MnPdNiAu (No. 119) was studied in PBEsol, where its density of states within about 0.4 eV of the Fermi level equals 0.926 states/eV per atom and its largest spin moment on one atom equals 3.721 μB.
Within PBEsol, Be substituting for Al (next to 5 As and 1 P) in GaAl6P3As4 (C2/m) (1 in 18) is found to have a density of states within about 0.4 eV of the Fermi level of 0.387 states/eV per atom.
Within HSE06, Nb$_{5}$MoSn$_{2}$ (No. 115) is found to have a density of states within about 0.4 eV of the Fermi level of 0.773 states/eV per atom.
Within r²SCAN+D3(BJ)-ATM+SOC, Ti substituting for V (site 4 of 7) in V15W (Cmmm) (3.33% Ti) is found to have a density of states within about 0.4 eV of the Fermi level of 1.528 states/eV per atom.